## an As dangling bond (backed by two Ga and one As) with O in place of the As near the interface of Al2O3 on As-terminated GaAs(001), 1.2 Å into the GaAs from interface 2, the lower As-terminated (001) face of GaAs against Al2O3
r2SCAN results
remark: one site in one model; the defect moves or rebonds away from this site; the same calculation in HSE06 missed its lab check
transition level above valence band of GaAs (+1/-1): 0.00 eV